Simulation summary

* zinc oxide (ZnO) in P6$_{3}$mc, wurtzite structure, in tension along [2-1-13], other stresses relaxed: RPBE (remark: the same calculation in r2SCAN missed its lab check) theoretical tensile strength, taken at the first true-stress peak 17.8 GPa
* hexagonal GaN, Fe$_\text{Ga}$–Ca$_\text{Ga}$ pair, charge +1, spin 5/2, about Cs symmetry, nucleus: Ga with 4 N at 1.92 to 1.97 Å, 5.29 Å from the atom with the most spin: HSE06 hybrid DFT (remark: the ground state is unsure) C$_{Q}$(⁶⁹Ga) 22.1 MHz, quadrupolar asymmetry parameter η$_{Q}$ 0.34, Voronoi spin population of the atom -0.007 electrons, N$_{s}$↑ − N$_{s}$↓ in the atom's PAW sphere -0.005 electrons, PAW-sphere p spin population of the atom -0.010 electrons, N$_{d}$↑ − N$_{d}$↓ in the atom's PAW sphere 0.008 electrons
* hexagonal La$_{2}$O$_{3}$ in P-3m1, vanadium substituting for lanthanum, net spin 3 μB at charge -1 and 4 μB at charge -2, in a metastable form at charge -1: r2SCAN meta-GGA (remark: it has rearranged away from the named sites; the host also self-traps holes; such values missed their lab check) luminescence band width at 0 K for capture of a hole by the defect with charge -2 0.48 eV
* system of one Cl atom and an unsupported 1H-MoS$_{2}$ monolayer with one vacant S site in its upper face, where it lands from above: r2SCAN+rVV10 computed band gap at Γ for a periodic sheet of 80 atoms 0.45 eV
* the sublimation In2(C7H16NO2)2(Me)4(s) → In2(C7H16NO2)2(Me)4(g) (C7H16NO2 has SMILES COCCNCC(C)(C)[O-]), molecular crystal, space group P-1, 2 formula units per primitive cell, hypothetical packing copied from the Al analogue: PBE0-D4//rev-vdW-DF2 (remark: the same calculation in rev-vdW-DF2 missed its lab check on differences between like compounds) electronic sublimation energy (no vibrational corrections) 127.7 kJ mol⁻¹, molar enthalpy of sublimation at T = 298 K, taken as the electronic sublimation energy minus 2RT 122.7 kJ mol⁻¹, D4 dispersion contribution to the static sublimation energy 142.9 kJ mol⁻¹
* Ni3Si in Pm-3m, Bi on Ni's site: optB86b-vdW on r2SCAN geometries (remark: not checked against measurements) dissolution energy of Bi with elemental bulk Bi and Ni as reference states 3.92 eV
* bond-breaking step N$_{2}$O* → N$_{2}$* + oxygen adatom on molybdenum (110) with a preadsorbed N(CH$_{3}$)$_{2}$ density of 4.5 nm⁻², 1.12 nm² cell: rev-vdW-DF2 (remark: not checked against measurements; an adsorbed state may be short-lived; it may split as it lands) ΔE$_{rxn}$ (species adsorbed separately) -3.40 eV
* polar orthorhombic (Pca21) ZrO2, (011) film at +2% biaxial strain, uniform polarization reversal through the tetragonal structure: HSE06 on r2SCAN+rVV10 geometries computed energy gap (at the transition state) 5.85 eV